Computed values

Calculations on an m-Hf₀.₅Zr₀.₅O₂ (010) slab in vacuum (P21/c, 6 cation layers) (ordered in alternate Hf and Zr planes, 1×2 simulation cell, zero adsorbate coverage) with HSE06 on r²SCAN+rVV10 geometries (remark: not checked against measurements) yield a surface energy (mean of both faces) of 1.35 J/m², an energy relative to the bulk monoclinic (P21/c) phase of 374.0 meV per cation and a magnitude of the difference between its faces' vacuum levels of 0.02 eV.

Calculations on a free-standing (001) film of 2 cation layers cut from tetragonal (P42/nmc) HfO2 (indexed on a 3.6 × 3.6 × 5.2 Å cell, in-plane lattice relaxed, with areas as cut, bare, held to its symmetry) with one-shot HSE06 on r²SCAN+rVV10 orbitals and geometries (remark: not checked against measurements; keeps its phase only while its symmetry is held) yield a surface energy (mean of both faces) of 0.59 J/m² and an energy relative to the bulk monoclinic (P21/c) phase of 626.6 meV per cation.

Calculations on an m-ZrO₂ (110) slab in vacuum (P21/c, 8 cation layers) (relaxed in-plane lattice parameters, as-cut surface areas, clean surfaces) with r²SCAN+rVV10 (remark: not checked against measurements) yield a surface energy (mean of both faces) of 1.67 J/m², an energy relative to the bulk monoclinic (P21/c) phase of 502.1 meV per cation and a magnitude of the difference between its faces' vacuum levels of 0.00 eV.